| crystal | space group | functional | result |
|---|---|---|---|
| Ga3AuPd | Immm | r²SCAN | width of the photon-energy range with hyperbolic dispersion 0.00 eV; mean interband ε″ (800–2500 nm) 55 |
| AuMg3Sc4 | P4/mmm | r²SCAN | absorptive part of the interband relative permittivity at 3 eV 7.2; absorptive part of the interband relative permittivity at 5 eV 8.3 |